- trigonal SrGeSO₆ (P312, No. 149): LDA direction-averaged optical dielectric constant 3.371, static refractive index n(0) averaged over directions 1.836, birefringence n∥ − n⊥ relative to the optic axis -0.119
- cubic Rb₂ZrBr₆ (Fm3̄m, No. 225): GGA-PBEsol direction-averaged optical dielectric constant 3.669, static refractive index n(0) averaged over directions 1.915, birefringence n∥ − n⊥ relative to the optic axis 0.000